First-principles data

formula, space group, functional, direct-transition absorption onset at α = 1 × 10⁴ cm⁻¹ [eV], computed energy difference ΔE (absorption onset minus band gap) [eV], direct-transition absorption onset at α = 10 × 10⁴ cm⁻¹ [eV], optical absorption coefficient for vertical transitions at a wavelength of 589 nm [per μm], maximum theoretical PV efficiency for a 0.5-micrometer-thick absorber (direct absorption only) [%]
orthorhombic SrHgCd2F8, Pmmm, r2SCAN shifted to the HSE06 gap, 5.32, 0.81, 5.86, 0.00, 0.0